Calculated properties

When Mg2RhIrO8 [Cmmm] is calculated with DFT-r2SCAN, the wavelength of the reflectance dip is 400 nm and the minimum reflectance of the dip is 17 %.
When HfZr2NiIr2Ga3 [Amm2] is calculated with DFT-r2SCAN, the wavelength of the reflectance dip is 540 nm and the minimum reflectance of the dip is 47 %.
We ran DFT-r2SCAN on CaRu2Al9 [P6/mmm] and found that its wavelength of the reflectance dip is 430 nm and its minimum reflectance of the dip is 55 %.
We ran DFT-r2SCAN on MoFeRuZn [F-43m] and found that its wavelength of the reflectance dip is 650 nm and its minimum reflectance of the dip is 57 %.
When Zr2ZnGa3 [Fmmm] is calculated with DFT-r2SCAN, the wavelength of the reflectance dip is 450 nm and the minimum reflectance of the dip is 46 %.
When Ba2YPtO6 [Fm-3m] is calculated with DFT-r2SCAN, the wavelength of the reflectance dip is 620 nm and the minimum reflectance of the dip is 9 %.
When Y2RhIr [Fm-3m] is calculated with DFT-r2SCAN, the wavelength of the reflectance dip is 390 nm and the minimum reflectance of the dip is 31 %.
We ran DFT-r2SCAN on Zr4Ru3Pd [Pmmm] and found that its wavelength of the reflectance dip is 440 nm and its minimum reflectance of the dip is 45 %.